Calculations on the reaction Ti(CH3)2Cp2(g) + 2 SiH3N(CH3)2(g) → TiSi2(s) + 2 CH3NCH2(g) + 6 C2H4(g) with r²SCAN+rVV10//rev-vdW-DF2 (remark: this method missed its lab check, putting depositions too far uphill) yield a reaction energy (electronic) of 4.19 eV, a reaction free energy at 200 °C with each gas at 1 bar of 0.44 eV, a reaction free energy at 300 °C with each gas at 1 bar of -0.34 eV and a reaction free energy at 400 °C with each gas at 1 bar of -1.10 eV.

With RPBE ΔSCF on r²SCAN+rVV10 geometries, we obtain for an F atom (bonded to 2 Al of the surface) of reacted ClF3 (split into Cl (on Al and Ni) and 3 × F (on Al)) on bare NiAl (110) substrate (adsorbed at an areal density of 1.08/nm²) (remark: its lab check passed, but had no case like this; other products may be lower) a binding energy of the F 1s photoemission line (zero at the Fermi level, calibrated using one measured line) of 685.24 eV.

Calculations on the second intermediate in the aqueous cleavage of the Si-O bond of Si(OH)3-OCH3 (a cluster model of deposited SiO2) by HF2⁻ (3 further explicit waters, etchant at 1 mol/L, associative path; at this point: adduct) with B3LYP-D4/C-PCM yield a Si-O bond distance (bond to the leaving group) of 2.058 angstrom, an interatomic distance between Si and F in the new bond of 1.682 angstrom and an angle between the newly formed bond and the leaving-group bond of 176 deg.

Calculations on an O atom (bonded to 1 In, 2 Ga and 1 Zn; 3.41 Å from the defect) at interstitial H (charge +1; as a hydroxyl; nearest metals Zn at 2.5 Å, In at 2.6 Å, Zn at 2.6 Å, Ga at 2.7 Å and Zn at 2.9 Å) in amorphous InGaZnO4 of low density (5.53 g/cm³) with r2SCAN (remark: such values missed their lab check; a learned potential made the glass; the structure isn't a minimum in HSE06; includes a lasting rearrangement of the glass) yield an electric quadrupole coupling constant C_Q of the O-17 nucleus of 2.07 MHz and an EFG asymmetry parameter η of 0.27.

Calculations on the reaction Al(Cp)* → Al* + (Cp)* on Al-terminated Al3Ti(110) with RPBE//rev-vdW-DF2 (remark: this method puts whole depositions too far uphill) yield a surface reaction energy ΔE, each adsorbate in its own cell of 0.54 eV.

With DD-PBE0 on HSE06 geometries, we obtain for the phosphorus-hydrogen pair (P_Si–H_i) in sinoite (Si2N2O) (charge +1, spin 1/2, about C1 symmetry, nucleus: Si with 1 O at 1.61 Å and 3 N at 1.71 to 1.78 Å, 2.88 Å from the atom with the most spin) (remark: this charge is never the stable one; the isotropic part lacks core polarization) a ²⁹Si Fermi contact term of -1.42 MHz and a ²⁹Si dipolar hyperfine coupling T (A∥ = a_iso + 2T) of -0.52 MHz.

Calculations on an O atom (bonded to 1 Ga and 2 Zn; 3.24 Å from the defect) at an O vacancy (charge 0; the missing O was bonded to 4 Zn; nearest metals Zn at 1.6 Å, Zn at 1.7 Å, Zn at 1.7 Å, Zn at 1.9 Å and Zn at 3.7 Å) in gallium zinc oxide (amorphous, 1 Ga per 5 Zn) with LAK on r²SCAN geometries (remark: such values missed their lab check; a learned potential made the glass) yield an electric quadrupole coupling constant C_Q of the O-17 nucleus of 3.78 MHz.

Calculations on CH3C(CH)NH2(a) → CH3C(C)NH2(a) + H(a) on the Co(0001) facet with harmonic transition-state theory on RPBE//rev-vdW-DF2 yield a decadic logarithm of the forward rate coefficient in s⁻¹ at 200 °C of 8.5, a decadic logarithm of the forward rate coefficient in s⁻¹ at 300 °C of 9.4, a decadic logarithm of the forward rate coefficient in s⁻¹ at 400 °C of 10.0 and a log10 of the reverse rate constant in s⁻¹ at 300 °C, per site at unit coverages of 8.2.

Calculations on interstitial silicon in α-quartz SiO2 (spin magnetic moments of 0 and 1 μB in charge states +2 and +1, respectively, metastable in charge state +1) with HSE06 yield a configuration coordinate displacement ΔQ for the +2/+1 transition of 8.20 amu^½ Å and a max. atomic displacement, +2/+1 of 0.82 angstrom.

Calculations on silicon-site carbon in beta-Si3N4 with r²SCAN with HSE06 band edges yield a highest stable charge q of 1 e and a lower limit of the stable charge states of -2 e.

With PBE0-D3(BJ) on r²SCAN+rVV10 geometries, we obtain for one Kr atom in a-SiC:H (42 at.% H, Si40C44H60) (remark: not checked against measurements; the glass is a bond-switching model) a median over 5 cells of the minimum solution energy (relative to the free gas, negative if bound) of 0.14 eV.

Calculations on AlN:Lu (33.3 cat%), layered hexagonal structure with the layers fixed flat (wz (0001) in-plane lattice, ε∥ = -3%, 1 SQS, Al32Lu16N48) with HSE06 on r²SCAN+rVV10 geometries (remark: this method missed its lab check) yield a computed band gap Eg (counting any defect levels) of 3.34 eV.